Computed values

## VMo$_2$O$_6$ (space group P4$_2$/mnm)
hybrid DFT (HSE06) results
computed electronic band gap: 0.79 eV

## Sr$_3$TiNb$_4$O$_{15}$ (space group Pc)
DD-r2SCANH with spin-orbit coupling results
computed electronic band gap: 4.32 eV